DFT results

With r²SCAN+rVV10, we obtain for Cs5PbS4 (Pmmn, No. 59) an average volume per atom of 44 Å³ per atom.

Calculations on Cs2KFeOF5 (I4mm) with r²SCAN+U yield an average volume per atom of 18 Å³ per atom.

With r²SCAN+rVV10, we obtain for C14H13IN2O5 (Cc, No. 9) an average volume per atom of 10 Å³ per atom.

With DFT (r2SCAN), we obtain for YInGaSn (Pmmm, No. 47) an average volume per atom of 23 Å³ per atom.

With r²SCAN+rVV10, we obtain for C9H11NO6S (P-1) an average volume per atom of 9 Å³ per atom.

With r²SCAN+rVV10, we obtain for Na2BaSiS4 (I-42m, No. 121) an average volume per atom of 24 Å³ per atom.

Calculations on MgIrIn (P4_2/mmc, No. 131) with DFT (r2SCAN) yield an average volume per atom of 20 Å³ per atom.

Calculations on YFe3Si2 (P6_3/mmc, No. 194) with DFT (r2SCAN) yield an average volume per atom of 15 Å³ per atom.

With DFT (r2SCAN), we obtain for K3TlBe2F8 (P-3m1, No. 164) an average volume per atom of 17 Å³ per atom.

With r²SCAN+rVV10, we obtain for BaSr2PbS4 (Imma, No. 74) an average volume per atom of 28 Å³ per atom.

With DFT (r2SCAN), we obtain for Ca2Pt3Ge2 (C2/m, No. 12) an average volume per atom of 19 Å³ per atom.

Calculations on Au4In2Bi3 (C2/m, No. 12) with r²SCAN+rVV10 yield an average volume per atom of 25 Å³ per atom.